Computed values

Ca2HfO4 (space group Pbam, No. 55), zirconium replacing hafnium (Zr_Hf), 1 out of 4 by DD-PBE0 => calculated widest gap near the Fermi level 6.382 eV, calculated gap between filled and empty levels 6.382 eV
YZrN2 (space group P4/mmm) by HSE06 (remark: doubtful: it includes the strain energy of another functional's geometry) => energy of formation -1.80 eV/atom
Ba3KNb4O12 (space group P4/mmm, No. 123), chlorine replacing oxygen (Cl_O) (site 3 of 3), 1 out of 24 by HSE06 => density of states within about 0.4 eV of the Fermi level 0.211 states/eV per atom
K3CuC4N4 (space group R3c), neutral N-on-C antisite (3-fold site), 24-atom cell by RS-DDH (remark: doubtful) => calculated widest gap near the Fermi level 4.313 eV